Computed values

At the r2SCAN+rVV10 with HSE06 band edges level, 1L-ZrNCl on an Au(111) electrode (remark: this method failed a lab check: a barrier's change between two contacts, against spectra) shows a Schottky barrier height for electrons of 0.318 eV and a Schottky barrier height for holes of 2.56 eV. At the r2SCAN+rVV10 with HSE06 band edges level, 1L-GeSe on a RhTe2 electrode (remark: this method failed a lab check: a barrier's change between two contacts, against spectra) shows a Schottky barrier height for electrons of 1.54 eV and a Schottky barrier height for holes of 0.334 eV. At the r2SCAN+rVV10 with HSE06 band edges level, P-3m1 Sc2C(01-11) on Pna21 ZnCl2(010) (remark: this method failed a lab check: a barrier's change between two metals on one substrate) shows a Schottky barrier height for electrons of 1.09 eV and a Schottky barrier height for holes of 4.48 eV. According to r2SCAN+rVV10 with HSE06 band edges, a film of ScGe2(010) on MgCN2(11-20), lattice match 3 (remark: this method failed a lab check: a barrier's change between two metals on one substrate) has a Schottky barrier height for electrons of 1.19 eV and a Schottky barrier height for holes of 3.83 eV. According to r2SCAN+rVV10 with HSE06 band edges, a film of Pt(110) on La2Zr2O7(110) (remark: this method failed a lab check: a barrier's change between two metals on one substrate) has a Schottky barrier height for electrons of 2.43 eV and a Schottky barrier height for holes of 3.12 eV. According to r2SCAN+rVV10 with HSE06 band edges, a film of Ti3Al(0001) on BaMg2P2(0001) (remark: this method failed a lab check: a barrier's change between two metals on one substrate) has a Schottky barrier height for electrons of 0.104 eV and a Schottky barrier height for holes of 1.65 eV. According to r2SCAN+rVV10 with HSE06 band edges, a film of TaAs(101) on SiSe2(010), lattice match 2 (remark: this method failed a lab check: a barrier's change between two metals on one substrate) has a Schottky barrier height for electrons of 0.697 eV and a Schottky barrier height for holes of 1.96 eV. According to r2SCAN+rVV10 with HSE06 band edges, a film of Cu(100) on SiGe(110) (remark: this method failed a lab check: a barrier's change between two metals on one substrate) has a Schottky barrier height for electrons of 0.798 eV and a Schottky barrier height for holes of 0.210 eV.